{"compound": "substitutional yttrium at the Hf site in the 180° polarization domain wall lying on (010) in Pca2_1 HfO₂", "system": "tetragonal pattern retained, polar layers in registry, -2% biaxial strain perpendicular to the polar axis, charge state -1, defect at fractional (0, 0, 0) of the non-polar parent, 52 Å² of wall area per defect", "method": "PBEsol on r2SCAN+rVV10 geometries", "remark": "not checked against measurements; the wall is held partway through a step, so it depends on the defects' spacing; uncorrected for its images' field, which can attract the wall", "defect binding energy at the domain wall, where positive values favour binding [eV]": 0.219}
{"compound": "paired Ta_Hf and N_O substitution at the 180° DW on (100) in polar orthorhombic (Pca21) HfO₂", "system": "tetragonal order reversed, polar layers in registry, q = 0 e, defect sites (0, 0, 0) and (0.25, -0.25, 0.25) referred to the non-polar parent cell, O site with CN = 3, 1 defect / 51 Å² of wall", "method": "r2SCAN+rVV10", "remark": "not checked against measurements; the wall slides freely from some places", "defect binding energy at the domain wall, where positive values favour binding [eV]": 0.094}